compound & symmetry & functional & remark & result \\
\hline
monoclinic InCuBr$_{4}$ & P2/m & LDA & doubtful: the gap is so narrow that the bands may be inverted & orientationally averaged effective hole mass (harmonic average) 2.105 m0 \\
monoclinic Nb$_{2}$FeBa$_{3}$O$_{9}$ & C2/m & PBE+U & - & lattice parameter a 10.11 angstrom; lattice parameter b 5.896 angstrom; lattice constant c 7.222 angstrom; interaxial angle β in the conventional cell 90.90 deg \\